First-principles data

a-Si₃N₄ slab terminated by NH₂ (4.3 nm⁻²) and NH (4.3 nm⁻²), reaction [C2H3O2]* + Mo(NMe2)4 → NMe2* + [C2H3O2]Mo(NMe2)3 (Mo(NMe2)4 = tetrakis(dimethylamido)molybdenum) at a full inhibitor layer of acetic acid (bound by AcOH + NH2* → C2H3O2* + NH3; 4.3 per nm²), supercell area of 1.16 nm² by r2SCAN+rVV10 (remark: not checked against measurements; its edge-sharing tetrahedra may be unusually reactive; one patch of a glass that a learned potential made; the slab has a lower form) → apparent activation energy relative to the separated reactants 1.70 eV, activation energy E_a referenced to the adsorbed state 2.39 eV, energy of the adsorbed products relative to the separated reactants -0.38 eV, reaction energy from the separated reactants to the separated products 0.34 eV
amorphous Ta₂O₅ film surface with an areal OH density of 4.7/nm², reaction Ru(tmm)(CO)3 → Ru(tmm)(CO)2* + CO (Ru(tmm)(CO)3 = tricarbonyl(trimethylenemethane)ruthenium) at a full inhibitor layer of acetic acid (bound by AcOH + OH* → C2H3O2* + H2O; 3.9 per nm²), supercell area of 1.27 nm² by HSE06-D3(BJ)//r2SCAN+rVV10 (remark: not checked against measurements; an unconfirmed saddle; one patch of a glass that a learned potential made; the reference layer relaxed to a lower form; the slab has a lower form) → apparent activation energy relative to the separated reactants 0.88 eV, activation energy E_a referenced to the adsorbed state 1.77 eV, ΔE_TS, inhibited minus uninhibited surface, each at its best site 0.23 eV
amorphous Al2O3 with 7.2 OH per nm², reaction O-[C3H9Si]* + GaMe3 → O-GaMe2* + [C3H9Si]Me (GaMe3 = trimethylgallium) at a full inhibitor layer of (dimethylamino)trimethylsilane (bound by SiMe3(NMe2) + H* → SiC3H9* + C2H7N; 2.7 per nm²), less one molecule per cell,, 1.11 nm² cell by rev-vdW-DF2//r2SCAN+rVV10 (remark: not checked against measurements; an unconfirmed saddle; one patch of a glass that a learned potential made; the slab has a lower form) → apparent activation energy relative to the separated reactants 1.13 eV, activation energy E_a referenced to the adsorbed state 2.19 eV
bare (0001) face of ruthenium, reaction Ru(PhEt)(Et-chd) → Ru(PhEt)* + Et-chd* (Ru(PhEt)(Et-chd) = (1-ethyl-1,4-cyclohexadiene)(ethylbenzene)ruthenium) at a full inhibitor layer of acetylacetone (enol) (bound by Hacac → C5H7O2* + ½ H2; 2.5 per nm²), supercell area of 1.57 nm² by rev-vdW-DF2//r2SCAN+rVV10 (remark: not checked against measurements; from a constrained structure, not a true saddle; the inhibitors move aside, over an unknown barrier) → apparent activation energy relative to the separated reactants 3.16 eV, activation energy E_a referenced to the adsorbed state 4.07 eV, ΔE_TS, inhibited minus uninhibited surface, each at its best site 4.82 eV